Calculated properties

At the DFT (r2SCAN) level, a (130)-oriented CoTi5 surface [Cmcm] (spin-restricted) shows a γ_surf of 2.1 J/m^2.

At the DFT (r2SCAN) level, a (130)-oriented NiNb surface [Cmcm] (spin-restricted) shows a γ_surf of 2.5 J/m^2.

At the DFT (r2SCAN) level, a (131)-oriented WThB4 surface [Cmmm] shows a γ_surf of 2.3 J/m^2.

At the r²SCAN+rVV10 level, a (110)-oriented InMgCuTe3 surface [I-42d] shows a γ_surf of 0.5 J/m^2.